monoclinic Nb₂Cu₂B [C2/c] by DFT (r2SCAN) => net spin moment 0.00 μB/atom
orthorhombic YNbCo [Pbcm] by DFT (r2SCAN) => net spin moment 0.00 μB/atom